* monoclinic HfO2 (space group P21/c), Lu on Hf's site, charge 0, spin 1/2, about C1 symmetry, nucleus: O with 2 Hf at 2.00 to 2.09 Å and 1 Lu at 2.14 Å, 2.86 Å from the atom with the most spin: HSE (remark: a lower, rearranged state exists) isotropic hyperfine parameter a for ¹⁷O -4.34 MHz, ¹⁷O anisotropic HFCC A_aniso (A∥ = A_iso + 2A_aniso) -4.21 MHz, ¹⁷O nuclear quadrupole coupling e²Qq/h 1.03 MHz, nuclear quadrupole coupling asymmetry η 0.19, spin density integrated over the atom's Voronoi cell 0.023 electrons, s-orbital spin population in the atom's PAW sphere 0.001 electrons